First-principles data

With r2SCAN meta-GGA, we obtain for the (101̄1) face of Mn₂S₃ (dimanganese trisulfide) [R3̄, no. 148] (outermost layer half a plane of S, subsurface half a plane of Mn, half a plane of S and S) a specific surface energy of 0.5 J/m².